First-principles data

Compound & Space group & System & Theory & Calculated E_g^dir [eV] \\
\hline
PbLa2I2 & R-3m, rhombohedral & 2D slab, 1 layer & HSE06+D3 & 0.836 \\
Ga2In6TeSe7 & Cm, monoclinic & - & HSE12 & 1.504 \\